Simulation summary

Task: estimate the PET-OMat-S (machine-learned potential) result for the (001) surface of IrPdSi2 (P21/m) (12.1 Å film).
Answer: γ_surf 1.7 J/m^2